According to PBEsol ΔSCF on HSE06 geometries, a Ga atom (bonded to 4 N at 1.91 to 2.05 Å; 3.2 Å from the defect's centre; 4.3 Å into the GaN from the interface at the N face (000-1) of GaN) at a Ga vacancy (charge +3; 4.2 Å into the GaN from the interface at the N face (000-1) of GaN) in a stack of Al2O3/GaN(0001) stack (remark: atoms' shifts narrowly missed their lab check; one small model of the interface; the glass has partly ordered; atoms move off their sites) has a core-hole screening contribution to the Ga 2p shift with respect to the same atom in the absence of the defect of -0.08 eV.